First-principles data

Formula	Symmetry	System	Theory	Remark	Result
NiCp(NO) adsorbed on Ni-terminated δ-Ni2Si(100) (axes b < a < c) precovered with 3.8 Cl per nm²	-	supercell area of 1.05 nm²	rev-vdW-DF2	this method missed its lab check on clean surfaces; the layer rearranges into a higher form than its reference, and a lower one may exist; an adsorbate's ring lies on the surface, and has nearly left its metal	binding energy to the surface (negative if bound) -2.55 eV; change in adsorbate binding energy from the clean surface (positive = weakened, negative = strengthened) 0.38 eV
Si0.5Ge0.5(100)-(2×1), with one Cl on each dimer atom	-	etch step Cl(g) → Cl (on the site's own Si), with the surface's Ge-Si parted (the first reaction of Cl• near the Si-Si back bond of (*Ge)(*Si)SiCl2; once the site has reacted with 1 Cl2), 1.22 nm² cell	rev-vdW-DF2//r²SCAN+rVV10	r2SCAN+rVV10 missed its lab check on barriers; another bond may react more easily; includes the strain of a crowded layer; its electronic state is in doubt; one random arrangement of the alloy; semilocal DFT tends to lower or remove radicals' barriers; the etchant has already bound at the start; the saddle may be that of another motion	activation energy from the initial state 0.21 eV
gaseous Ga(CH2CHCH2)(CH3)2	-	-	ωB97X-D3(BJ)	-	permanent electric dipole moment (μ) 0.37 D
bond-breaking step that turns adsorbed N(CH$_3$)$_2$ into adsorbed CH$_3$NCH$_2$ plus hydrogen adatom on Si/Ti-terminated Ti$_5$Si$_3$(0001)	-	-	r²SCAN+rVV10//rev-vdW-DF2	not checked against measurements; run without spin, with rev-vdW-DF2's change with spin added; the program warned about an electronic state	ΔE of reaction with adsorbates at infinite separation -1.33 eV
Si$_4$O$_5$N$_2$ film on the Si(001) substrate	-	Si atom (bonded to 4 Si at 2.36 to 2.39 Å; 2.7 Å from the defect's centre; 4.8 Å into the Si from the interface) at interstitial H (charge -1; 7.4 Å into the Si from the interface) in a stack	PBEsol ΔSCF on HSE06 geometries	atoms' shifts narrowly missed their lab check; one small model of the interface; the frozen core made Si's shifts 12% too large in test molecules	silicon 2p core-electron binding energy relative to its average inside the Si with the defect absent -0.40 eV; silicon 2p chemical shift excluding final-state screening, referred to the average photoemission line inside the Si without the defect -0.35 eV; total minus initial-state Si 2p binding energy shift, both relative to the interior average of the defect-free Si -0.05 eV
an adatom of Zn on free-standing monolayer 2H-MoS2	-	-	DFT-HSE06	not checked against measurements	formation energy of the neutral defect relative to hcp Zn 1.15 eV
CoSi	P213	free-standing 1.75 nm thick (100) film, 32 atomic layers, both faces Co/Si-terminated and cut 0.87 Å above the next Co/Si layer, with 5.2 H atoms/nm² adsorbed in an ordered layer on the top face	DFT-r2SCAN	magnetic here, unlike the bulk, perhaps spuriously; functionals differ widely on its moments	N(E$_F$) per atom of the conductor 0.244 states/(eV atom)
amorphous InZnO_x (In/Zn = 1/2)	-	In atom (bonded to 6 O; 2.58 Å from the defect) at interstitial H (charge +1; as a hydroxyl; nearest metals Zn at 2.5 Å, In at 2.6 Å, Zn at 2.6 Å, Zn at 2.6 Å and In at 3.0 Å)	DFT-r2SCAN	not checked against measurements; a learned potential made the glass; includes a lasting rearrangement of the glass; without the cell's charged background, about 0.2 eV higher per unit of positive charge; with the core hole its sign may differ	initial-state ΔBE(In 1s) vs. the In mean in the defect-free film 0.07 eV; ΔE$_B$(In 1s, initial state) with respect to the same site in the defect-free cell 0.03 eV
anatase TiO$_2$(101) after fluorination to 10.3 F nm⁻²	-	top Ti atom (originally bonded to 4 O and 2 F) carrying 2 NH3, 1.16 nm² supercell	r²SCAN+rVV10	a state may be metastable	Ti Bader charge 2.39 e; total Bader charge of the ligands 0.34 e; outward relaxation of the Ti atom 0.72 angstrom; shortest titanium–surface bond length 2.01 angstrom; number of unbroken bonds between the Ti atom and the surface 4
alpha-quartz GeO2	P3121	Al on Ge's site next to N on O's site, charge +1, spin 1/2, about C1 symmetry, nucleus: Al with 3 O at 1.68 to 1.89 Å and 1 N at 1.94 Å, part of the defect, 1.94 Å from the atom with the most spin	PBEsol on HSE06 geometries	the isotropic part lacks core polarization	isotropic ²⁷Al HFCC -15.2 MHz; ²⁷Al dipolar hyperfine coupling b (A$_∥$ = a$_{iso}$ + 2b) 1.72 MHz
alpha-quartz SiO$_2$	-	complex formed by S on the O site and N on the O site, lowest-energy configuration for each charge state	DFT-HSE06	the supercell may bias an open shell's anisotropy; not checked against measurements	ΔE^f (q = 0, hydrostatic, ΔV/V$_0$ = -1.5%) 62 meV; ΔE^f (q = 0, hydrostatic, ΔV/V$_0$ = +1.5%) -58 meV; ΔE$_{form}$ (-2% biaxial strain, (001) plane, q = 0) 190 meV; ΔE$_{form}$ (+2% biaxial strain, (001) plane, q = 0) -169 meV; ΔE$_{form}$ (-1% strain, uniaxial stress ∥ [100], q = 0, most stable orientation) 33 meV; ΔE$_{form}$ (+1% strain, uniaxial stress ∥ [100], q = 0, most stable orientation) -56 meV
the transition state of the gas-phase abstraction Ni(dmap)2 + OH → Ni(CH3N(CH2)CH2CH(CH3)O)(dmap) + H2O	-	doublet path; dmap: 1-dimethylamino-2-propoxide	ωB97X-V	-	magnitude of the imaginary wavenumber 334 cm-1; additional inter-reactant Ni–O bond distance 1.85 angstrom; MBO of the extra Ni–O bond between the two reactants 0.68; sum of Hirshfeld charges on the atoms of the first reactant 0.22 e; integrated spin density on the atoms of reactant 1 0.92
a single Zr adatom at a B step (with a triangular microfacet) of Ru(0001)	-	-	transition-state theory on RPBE with PBEsol's prefactor	the same calculation in r2SCAN+rVV10 missed its lab check on barriers	jump rate per path over the step edge to the lower terrace at 25 °C 0.0047 s⁻¹; jump rate per path over the step edge to the lower terrace at 100 °C 4.2 s⁻¹; jump rate per path over the step edge to the lower terrace at 250 °C 9800 s⁻¹; jump rate per path over the step edge to the lower terrace at 400 °C 720000 s⁻¹
clean β-Si$_3$N$_4$(0001) surface	-	band of the rock of CH3 bonded to N (the 2nd highest in wavenumber of 3 such; 2 modes per cell) at the reacting site after the step SiMe3(NMe2) → SiMe3* + NMe2*, 1.5 nm² surface cell	r²SCAN+rVV10	not checked against measurements; the product may have lower forms	infrared intensity I$_⊥$ (per cell, field perpendicular to the surface plane) 0.2 km/mol
Ta	Im$\bar{3}$m	Li interstitial migration	PBEsol on r²SCAN geometries	not checked against measurements	dissolution energy of Li at the rate-limiting saddle point (reference: bulk lithium) 4.20 eV
amorphous InGaO_x (In/Ga = 1/2)	-	O atom (bonded to 3 Ga; 2.99 Å from the defect) at an O vacancy with one H 4.3 Å away (charge +1; as H on metal; the missing O was bonded to 1 In and 2 Ga; the metals nearest to the vacant site are Ga at 1.9 Å, In at 2.0 Å, Ga at 2.3 Å, In at 2.9 Å and Ga at 3.5 Å)	HSE06 on r²SCAN geometries	such values missed their lab check; a learned potential made the glass	¹⁷O quadrupole coupling constant (C_Q) 5.25 MHz